Relaxed structures from a DFT study of the gas-phase ligand exchange SiHCl2CH3 + Al(CH3)3 → SiHCl(CH3)2 + Al(CH3)2Cl

They can include metastable forms and fragments. Learned potentials proposed many of the starting structures.

The products' complex (1 Al, 4 C, 2 Cl, 13 H and 1 Si atoms, singlet), relaxed in ωB97X-D3(BJ):
21
pbc="F F F"
C -2.375 1.642 -0.842
H -2.448 2.591 -0.289
H -3.071 1.684 -1.696
H -2.679 0.819 -0.179
Si -0.656 1.369 -1.462
H -0.157 2.534 -2.23
Cl -1.394 -1.407 0.988
Cl 0.636 1.409 0.231
Al 0.646 -0.834 1.365
C 0.993 -0.174 3.162
H 0.201 0.511 3.507
H 1.036 -1.009 3.882
H 1.956 0.361 3.226
C -0.373 -0.216 -2.369
H -0.969 -0.207 -3.296
H -0.687 -1.077 -1.761
H 0.686 -0.334 -2.641
C 1.957 -1.763 0.265
H 2.925 -1.234 0.252
H 2.146 -2.774 0.667
H 1.627 -1.89 -0.779

The reactants' complex (1 Al, 4 C, 2 Cl, 13 H and 1 Si atoms, singlet), relaxed in ωB97X-D3(BJ):
21
pbc="F F F"
C -1.171 -2.884 -0.504
H -1.335 -2.164 -1.318
H -0.763 -3.815 -0.926
H -2.134 -3.109 -0.022
Si 0.009 -2.194 0.729
H 1.334 -1.823 0.213
Cl 0.254 -3.493 2.283
Cl -0.813 -0.463 1.548
Al 0.27 1.362 -0.006
C 2.07 1.312 0.773
H 2.59 0.351 0.624
H 2.707 2.089 0.311
H 2.057 1.52 1.857
C -0.052 0.445 -1.72
H -1.119 0.215 -1.885
H 0.53 -0.48 -1.868
H 0.246 1.124 -2.541
C -0.98 2.773 0.534
H -0.933 2.984 1.616
H -0.742 3.72 0.017
H -2.026 2.529 0.284
